DFT results

## SiH3SiH2(ads) on CoSi2(111) (Si-term., 1.8 PF3/nm² preadsorbed), surface cell area 1.12 nm²
rev-vdW-DF2 results
remark: an adsorbed state may be short-lived
minimum adsorbate–surface Si–Co distance: 2.27 Å
shortest bond from adsorbate Si to surface Si: 2.50 Å
minimum adsorbate–surface H–Si distance: 1.75 Å
maximum Si-H bond length within the adsorbate: 1.66 Å
intramolecular Si–Si bond length of the adsorbed species: 2.36 Å